Computed values

GaHf2Zn3 (space group Pmm2) / r2SCAN / average Hf Bader charge 1.34 e / average Zn Bader charge -0.62 e / average Ga Bader charge -0.80 e
BiC2Nb4S (space group P-6m2) / r2SCAN / average Nb Bader charge 1.43 e / average C Bader charge -1.88 e / average Bi Bader charge -0.67 e / average S Bader charge -1.27 e
In2Mg8Sn (space group C2/m) / r2SCAN / average Mg Bader charge 1.05 e / average In Bader charge -2.53 e / average Sn Bader charge -3.29 e
Cs2SrSnCl6 (space group Fm-3m) / r2SCAN+rVV10 / average Cs Bader charge 0.90 e / average Sr Bader charge 1.60 e / average Sn Bader charge 1.37 e / average Cl Bader charge -0.79 e
CLa6N2O3 (space group C2/m) / r2SCAN / average La Bader charge 1.69 e / average C Bader charge -2.04 e / average O Bader charge -1.47 e / average N Bader charge -1.85 e
GaPd12Y4 (space group Im-3m) / r2SCAN / average Y Bader charge 1.78 e / average Pd Bader charge -0.64 e / average Ga Bader charge 0.51 e
O6RhSrY2 (space group P21/c) / r2SCAN / average Sr Bader charge 1.57 e / average Y Bader charge 2.22 e / average Rh Bader charge 1.63 e / average O Bader charge -1.27 e
Cl3CsInK (space group C2/m) / r2SCAN+rVV10 / average Cs Bader charge 0.86 e / average K Bader charge 0.85 e / average In Bader charge 0.68 e / average Cl Bader charge -0.80 e
Chevrel phase MgMo6S8 / r2SCAN / average Mg Bader charge 1.70 e / average Mo Bader charge 1.02 e / average S Bader charge -0.98 e
Eu2Se3Tl (space group Immm) / r2SCAN+rVV10 / average Tl Bader charge 0.51 e / average Eu Bader charge 1.59 e / average Se Bader charge -1.23 e
Sn3(PO4)2 (space group P21/c) / r2SCAN / average Sn Bader charge 1.49 e / average P Bader charge 3.87 e / average O Bader charge -1.53 e
half-Heusler TbNiSb (space group F-43m) / r2SCAN / average Tb Bader charge 1.50 e / average Ni Bader charge -0.69 e / average Sb Bader charge -0.81 e